First-principles data

HSE06-D3(BJ)//r2SCAN+rVV10 gives the reaction N-H* + Ru(tmm)(CO)3 → N-Ru(CO)3(tmm·H)* (Ru(tmm)(CO)3 = tricarbonyl(trimethylenemethane)ruthenium) at a full inhibitor layer of methanesulfonic acid (bound by MeSO3H + NH2* → CH3SO3* + NH3; 3.4 per nm²) on non-crystalline Si3N4 with 4.3 surface NH2 and 4.3 surface NH per square nanometer (slab cell with a surface area of 1.16 nm²) (remark: not checked against measurements; a higher saddle may lie on the way; from a constrained structure, not a true saddle; its edge-sharing tetrahedra may be unusually reactive; one patch of a glass that a learned potential made; the slab has a lower form; the true top may be higher) a transition-state energy (relative to the separated reactants) of 2.36 eV, an activation barrier (from the adsorbed state) of 3.04 eV and a shift of the transition-state energy by the inhibitor (inhibited less uninhibited surface, each at its best site) of 2.01 eV.
optB88-vdW//r2SCAN+rVV10 predicts that the reaction [C6H5N]H* + Mo(NtBu)2(NMe2)2 → [C6H5N]Mo(NtBu)2(NMe2)* + HNMe2 (Mo(NtBu)2(NMe2)2 = bis(tert-butylimido)bis(dimethylamido)molybdenum) at a full inhibitor layer of aniline (bound by aniline → C6H6N* + ½ H2; 2.6 per nm²) on bare (110) face of molybdenum (slab cell with a surface area of 1.54 nm²) (remark: not checked against measurements; from a constrained structure, not a true saddle) has a transition-state energy (relative to the separated reactants) of 0.66 eV and an activation barrier (from the adsorbed state) of 1.74 eV.
HSE06-D3(BJ)//r2SCAN+rVV10 gives the reaction [C2H3O2]* + Hf(OtBu)4 → OtBu* + [C2H3O2]Hf(OtBu)3 (Hf(OtBu)4 = tetrakis(tert-butoxo)hafnium) at a full inhibitor layer of acetic acid (bound by AcOH + OH* → C2H3O2* + H2O; 3.4 per nm²), less one molecule per cell, on amorphous SiO2 with 4.1 OH per nm² (1.45 nm² cell) (remark: not checked against measurements; one patch of a glass that a learned potential made; the slab has a lower form) a transition-state energy (relative to the separated reactants) of 0.11 eV, an activation barrier (from the adsorbed state) of 1.19 eV, a reaction energy (from the separated reactants to the adsorbed products) of -0.34 eV and a reaction energy (from the separated reactants to the separated products) of -0.51 eV.
rev-vdW-DF2//r2SCAN+rVV10 gives the reaction O-H* + MoO2Cl2 → O-MoO2Cl* + HCl at a full inhibitor layer of butyl(dimethylamino)dimethylsilane (bound by SiMe2(nBu)(NMe2) + H* → SiC6H15* + C2H7N; 2.7 per nm²), less one molecule per cell, on a-Al2O3 with an OH site density of 7.2 sites/nm² (slab cell with a surface area of 1.11 nm²) (remark: not checked against measurements; one patch of a glass that a learned potential made; the reference layer relaxed to a lower form; the slab has a lower form) a transition-state energy (relative to the separated reactants) of 0.10 eV, an activation barrier (from the adsorbed state) of 0.84 eV, a reaction energy (from the separated reactants to the adsorbed products) of -0.41 eV and a reaction energy (from the separated reactants to the separated products) of -0.20 eV.
optB88-vdW//r2SCAN+rVV10 gives the reaction [C5H7N2]* + Mo(CO)6 → [C5H7N2]Mo(CO)5* + CO at a full inhibitor layer of 1,3-dimethylimidazol-2-ylidene (bound by IMe → C5H7N2* + ½ H2; 3.4 per nm²) on bare (110) face of tungsten (slab cell with a surface area of 1.48 nm²) (remark: not checked against measurements; from a constrained structure, not a true saddle) a transition-state energy (relative to the separated reactants) of 3.01 eV and an activation barrier (from the adsorbed state) of 3.70 eV.
PBE0-D3(BJ) on r2SCAN+rVV10 geometries predicts that the reaction Si-C + H2 → Si-H + H-C of one molecule with one Si-C bond in H-free amorphous silicon oxycarbide with 9 at.% C (Si42C10O64 model) (for a single site chosen for its low-energy transition state, bond length 2.05 Å, the Si under attack bound to 2 O and 2 C and the departing C to 4 Si, Si–C–Si angles to the bond 100°, 101° and 113°) (remark: barely checked against measurements; the glass is a bond-switching model; other bonds change too; probably about 0.2 eV too low, to judge by coupled cluster on molecules) has a transition-state energy (relative to the free gas and the empty glass) of 1.44 eV and an activation barrier (from the molecule's lowest state beside the bond) of 1.57 eV.
optB88-vdW//r2SCAN+rVV10 predicts that the reaction Ru(EtCp)2 → C14H17Ru* + H* (by C-H scission; Ru(EtCp)2 = bis(ethylcyclopentadienyl)ruthenium) at a full inhibitor layer of (dimethylamino)trimethylsilane (bound by SiMe3(NMe2) → SiC5H14N* + ½ H2; 1.9 per nm²) on bare (0001) face of ruthenium (slab cell with a surface area of 1.57 nm²) (remark: not checked against measurements; the inhibitors move aside, over an unknown barrier; the top may be a constrained point on the way into the layer) has a transition-state energy (relative to the separated reactants) of -0.46 eV and a shift of the transition-state energy by the inhibitor (inhibited less uninhibited surface, each at its best site) of 1.21 eV.
rev-vdW-DF2//r2SCAN+rVV10 predicts that the reaction O-[C4H12NSi]* + TiCl4 → O-TiCl3* + [C4H12NSi]Cl* at a full inhibitor layer of bis(dimethylamino)dimethylsilane (bound by SiMe2(NMe2)2 + H* → SiC4H12N* + C2H7N; 2.0 per nm²) on amorphous TiO2 with 4.1 OH per nm² (1.46 nm² cell) (remark: not checked against measurements; one patch of a glass that a learned potential made) has a transition-state energy (relative to the separated reactants) of 0.54 eV, an activation barrier (from the adsorbed state) of 1.03 eV and a reaction energy (from the separated reactants to the adsorbed products) of -0.22 eV.
r2SCAN+rVV10 gives the reaction Ru(EtCp)2 → Ru(EtCp)* + EtCp* (Ru(EtCp)2 = bis(ethylcyclopentadienyl)ruthenium) at a full inhibitor layer of 3-hexyne (bound by hexyne → C6H9* + ½ H2; 3.4 per nm²), less one molecule per cell, on bare Co(0001) (1.47 nm² cell) (remark: not checked against measurements; from a constrained structure, not a true saddle) a transition-state energy (relative to the separated reactants) of 2.09 eV, an activation barrier (from the adsorbed state) of 2.91 eV and a shift of the transition-state energy by the inhibitor (inhibited less uninhibited surface, each at its best site) of 2.70 eV.
HSE06-D3(BJ)//r2SCAN+rVV10 predicts that the reaction O-[C6H11]* + HfCl4 → O-HfCl3* + [C6H11]Cl at a full inhibitor layer of 3-hexyne (bound by hexyne + H* → C6H11*; 2.5 per nm²) on a-HfO2 with an OH site density of 6.7 sites/nm² (slab cell with a surface area of 1.19 nm²) (remark: not checked against measurements; from a constrained structure, not a true saddle; one patch of a glass that a learned potential made) has a transition-state energy (relative to the separated reactants) of 0.72 eV and an activation barrier (from the adsorbed state) of 2.32 eV.
r2SCAN+rVV10 predicts that the reaction Si-O + HF → Si-F + H-O of one molecule with one Si-O bond in glassy Al2SiO5 (on average for 2 bonds taken as representative) (remark: barely checked against measurements; a learned potential made the glass; probably about 0.2 eV too low, to judge by coupled cluster on molecules; the search is unsure in glasses with a metal; the molecule may have easier ways to react; at some sites it includes a lasting rearrangement of the glass) has a transition-state energy (relative to the free gas and the empty glass) of 0.93 eV.
rev-vdW-DF2//r2SCAN+rVV10 gives the reaction O-H* + MoCl5 → O-MoCl4* + HCl at a full inhibitor layer of butylphosphonic acid (bound by BuPO3H2 + OH* → PC4H10O3* + H2O; 4.7 per nm²), less one molecule per cell, on amorphous Ta2O5 with 4.7 OH per nm² (1.27 nm² cell) (remark: not checked against measurements; from a constrained structure, not a true saddle; one patch of a glass that a learned potential made; the reference layer relaxed to a lower form; the slab has a lower form) a transition-state energy (relative to the separated reactants) of 1.39 eV, an activation barrier (from the adsorbed state) of 2.32 eV and a shift of the transition-state energy by the inhibitor (inhibited less uninhibited surface, each at its best site) of 3.33 eV.
optB88-vdW//r2SCAN+rVV10 gives the reaction [C4H9S]* + Ru(EtCp)2 → EtCp* + [C4H9S]Ru(EtCp) (Ru(EtCp)2 = bis(ethylcyclopentadienyl)ruthenium) at a full inhibitor layer of butanethiol (bound by BuSH → C4H9S* + ½ H2; 5.6 per nm²) on clean TiN (100) facet (slab cell with a surface area of 1.78 nm²) (remark: not checked against measurements; from a constrained structure, not a true saddle; the reference layer relaxed to a lower form) a transition-state energy (relative to the separated reactants) of 7.19 eV.
r2SCAN+rVV10 gives the reaction [C2H4O]H* + MoCl5 → [C2H4O]MoCl4* + HCl at a full inhibitor layer of ethanol (bound by EtOH → C2H5O* + ½ H2; 4.2 per nm²) on bare (111) face of platinum (slab cell with a surface area of 1.67 nm²) (remark: not checked against measurements; the reference layer relaxed to a lower form) a transition-state energy (relative to the separated reactants) of -0.34 eV, an activation barrier (from the adsorbed state) of 1.16 eV and a reaction energy (from the separated reactants to the separated products) of -0.51 eV.
r2SCAN+rVV10 predicts that the reaction Si-N + HBr → Si-Br + H-N of one molecule with one Si-N bond in hydrogenated amorphous silicon carbonitride (SiCN:H) with 39% H (modelled as Si36N22C28H54) (lowest found in a search over such bonds) (remark: barely checked against measurements; the glass is a bond-switching model; probably about 0.2 eV too low, to judge by coupled cluster on molecules) has a transition-state energy (relative to the free gas and the empty glass) of -0.12 eV.
rev-vdW-DF2 on r2SCAN+rVV10 geometries gives the reaction Si-C + H2O → Si-OH + H-C of one molecule with one Si-C bond in hydrogenated amorphous silicon carbide (SiC:H) with 42% H (modelled as Si40C44H60) (at one 1.9 Å bond picked as typical, with the attacked Si bonded to 4 C, and the leaving C to 2 H and 2 Si at angles of 106°, 108° and 109° to the bond) (remark: barely checked against measurements; the glass is a bond-switching model; probably about 0.2 eV too low, to judge by coupled cluster on molecules) a transition-state energy (relative to the free gas and the empty glass) of 2.74 eV and an activation barrier (from the molecule's lowest state beside the bond) of 2.90 eV.
optB88-vdW//r2SCAN+rVV10 predicts that the reaction [C6H6N]* + MoO2Cl2 → Cl* + [C6H6N]MoO2Cl at a full inhibitor layer of aniline (bound by aniline + OH* → C6H6N* + H2O; 4.3 per nm²), less one molecule per cell, on a-InGaZnO4 with an OH site density of 6.9 sites/nm² (slab cell with a surface area of 1.16 nm²) (remark: not checked against measurements; an unconfirmed saddle; one patch of a glass that a learned potential made; the slab has a lower form) has a transition-state energy (relative to the separated reactants) of -0.20 eV and an activation barrier (from the adsorbed state) of 0.90 eV.
r2SCAN+rVV10 gives the reaction Al-O + NH3 → Al-NH2 + H-O of one molecule with one Al-O bond in amorphous HfAl2O5 (lowest found in a search over such bonds) (remark: barely checked against measurements; a learned potential made the glass; probably about 0.2 eV too low, to judge by coupled cluster on molecules; the search is unsure in glasses with a metal; includes a lasting rearrangement of the glass) a transition-state energy (relative to the free gas and the empty glass) of 0.57 eV.
ωB97M-V//r2SCAN+rVV10 gives the reaction O-H* + Hf(NMe2)4 → O-Hf(NMe2)3* + HNMe2 (Hf(NMe2)4 = tetrakis(dimethylamido)hafnium) at a full inhibitor layer of bis(dimethylamino)dimethylsilane (bound by SiMe2(NMe2)2 + H* → SiC4H12N* + C2H7N; 2.3 per nm²), less one molecule per cell, on hydroxylated monoclinic ZrO2(-111) with 4.5 bridging OH nm⁻² (slab cell with a surface area of 1.33 nm²) (remark: not checked against measurements) a transition-state energy (relative to the separated reactants) of -1.77 eV, an activation barrier (from the adsorbed state) of 0.52 eV, a shift of the transition-state energy by the inhibitor (inhibited less uninhibited surface, each at its best site) of 0.87 eV, a reaction energy (from the separated reactants to the adsorbed products) of -2.48 eV and a reaction energy (from the separated reactants to the separated products) of -2.82 eV.
rev-vdW-DF2//r2SCAN+rVV10 gives the reaction Hf(NO3)4 → HfN4O12* (with its ring open) at a full inhibitor layer of butanethiol (bound by BuSH → C4H9S* + ½ H2; 6.1 per nm²) on bare Cu(111) (1.48 nm² cell) (remark: not checked against measurements; a higher saddle may lie on the way; a surface atom is drawn up, over an unknown barrier; an unconfirmed saddle) a transition-state energy (relative to the separated reactants) of 2.06 eV and an activation barrier (from the adsorbed state) of 2.73 eV.
rev-vdW-DF2 on r2SCAN+rVV10 geometries gives the reaction Si-O + HCl → Si-Cl + H-O of one molecule with one Si-O bond in FSG (SiOF) with 7 at.% F (modeled as Si36F8O68) (at one 1.59 Å bond picked as typical, with the attacked Si bonded to 1 F and 3 O, and the leaving O to 2 Si at an angle of 153° to the bond) (remark: barely checked against measurements; the glass is a bond-switching model; probably about 0.2 eV too low, to judge by coupled cluster on molecules; the attacked bond doesn't fully break) a transition-state energy (relative to the free gas and the empty glass) of 1.56 eV and an activation barrier (from the molecule's lowest state beside the bond) of 1.80 eV.
PBE0-D3(BJ) on r2SCAN+rVV10 geometries predicts that the reaction Si-N + HF → Si-F + H-N of one molecule with one Si-N bond in glassy Si4O5N2 (cleavage of one typical 1.73 Å bond between the attacked Si (bonded to 2 O, 2 N) and N (bonded to 3 Si, at 107° and 129° to the cleaved bond)) (remark: barely checked against measurements; a learned potential made the glass; probably about 0.2 eV too low, to judge by coupled cluster on molecules; the attacked bond doesn't fully break) has a transition-state energy (relative to the free gas and the empty glass) of 1.02 eV and an activation barrier (from the molecule's lowest state beside the bond) of 1.37 eV.
rev-vdW-DF2//r2SCAN+rVV10 predicts that the reaction pyridine → C5H4N* + H* (by C-H scission) on non-crystalline RuO2 skin on Ru(0001) carrying 3.8 OH groups per nm² (native oxide of ruthenium, modelled) (slab cell with a surface area of 1.57 nm²) (remark: r2SCAN+rVV10 missed its lab check on barriers; its electronic state is in doubt; one patch of a glass that a learned potential made) has a transition-state energy (relative to the separated reactants) of 0.09 eV.